Q: What does EV93 give for a (110) thin film of Rh8Pt (about 11 Å thick ({100} on the underlying cubic axes), with Au for the outermost Rh)?
A: The work function is 4.54 eV.

Q: What does HISS give for the Mo2C (110) surface in Pbcn (7.4 Å film)?
A: The work function is 3.81 eV.
Measurements on Mo2C (phase not stated) find a work function of 4.74 eV.

Task: estimate the GGA-PBEsol result for the PtPS (001) surface in P213 (8.7 Å film).
Answer: work function 5.30 eV

Q: What does HISS give for the YTi2Ga2 (100) surface in I4/mmm (4.0 Å film) (remark: doubtful)?
A: The work function is 3.73 eV.